Crystal	Space group	Case	Theory	Remark	Result
NiSiP$_2$	P$\bar{4}$m2, no. 115	-	HISS	-	DOS within ~0.4 eV of E$_F$ 0.248 states/eV per atom
CsCu$_4$S$_3$	P4/mmm, no. 123	-	DFT-r2SCAN	-	DOS within ~0.4 eV of E$_F$ 0.510 states/eV per atom
L12 Pt$_3$Ag	Pm$\bar{3}$m, no. 221	-	OFR2	-	DOS within ~0.4 eV of E$_F$ 0.889 states/eV per atom
MgYRh	Pnma, no. 62	-	optB88-vdW	-	DOS within ~0.4 eV of E$_F$ 0.524 states/eV per atom
Ta$_3$Ti$_2$VC$_6$	P$\bar{1}$, no. 2	molybdenum at the tantalum position ($\mathrm{Mo_{Ta}}$) (site 2 of 2), substituted fraction x = 1/6	DFT-HSE06	-	DOS within ~0.4 eV of E$_F$ 0.266 states/eV per atom
Sc2VNi9	P4/mmm	-	DFT-HSE06	-	DOS within ~0.4 eV of E$_F$ 0.322 states/eV per atom
La$_2$Rh$_4$AgSb$_3$	P$\bar{4}$m2, no. 115	strontium at the lanthanum position ($\mathrm{Sr_{La}}$), substituted fraction x = 1/8	r²SCAN+rVV10	-	DOS within ~0.4 eV of E$_F$ 0.574 states/eV per atom
HfIn$_2$	P4/mmm, no. 123	mercury at the indium position ($\mathrm{Hg_{In}}$), substituted fraction x = 1/16	DFT-r2SCAN	-	DOS within ~0.4 eV of E$_F$ 0.657 states/eV per atom
Sc$_5$BiSe$_4$	Immm, no. 71	-	SOGGA11	-	DOS within ~0.4 eV of E$_F$ 0.585 states/eV per atom
diiron silicide (Fe$_2$Si)	P$\bar{3}$m1, no. 164	antimony at the silicon position ($\mathrm{Sb_{Si}}$), with 16.7% antimony	DFT-HSE06	doubtful: the cell isn't fully relaxed	DOS within ~0.4 eV of E$_F$ 0.287 states/eV per atom; spin polarization near the Fermi level -32.51 %; net magnetic moment of the simulation cell (spin only) 30.39 μ_B; largest atomic spin magnetic moment 3.135 μ_B
In5N3P2	Cm	-	DFT-PBEsol	-	DOS within ~0.4 eV of E$_F$ 0.089 states/eV per atom
AlB2-type vanadium diboride	-	gallium at the boron position ($\mathrm{Ga_{B}}$), substituted fraction x = 1/16	optB88-vdW	-	DOS within ~0.4 eV of E$_F$ 0.420 states/eV per atom
NiAuSn4	P21/c	-	r²SCAN+rVV10	-	DOS within ~0.4 eV of E$_F$ 0.412 states/eV per atom
Mg$_6$In$_2$Ga	P$\bar{6}$2m, no. 189	zinc at the indium position ($\mathrm{Zn_{In}}$), substituted fraction x = 1/6	DFT-r2SCAN	doubtful	DOS within ~0.4 eV of E$_F$ 0.290 states/eV per atom
Ga$_4$Bi$_3$Sb	P$\bar{4}$3m, no. 215	-	DFT-HSE06	-	DOS within ~0.4 eV of E$_F$ 0.040 states/eV per atom
PtPd$_2$Ni$_9$	P4/mmm, no. 123	silver at the platinum position ($\mathrm{Ag_{Pt}}$), substituted fraction x = 1/4	r²SCAN+rVV10	-	DOS within ~0.4 eV of E$_F$ 1.109 states/eV per atom; spin polarization near the Fermi level -73.73 %; net magnetic moment of the simulation cell (spin only) 32.2 μ_B; largest atomic spin magnetic moment 0.874 μ_B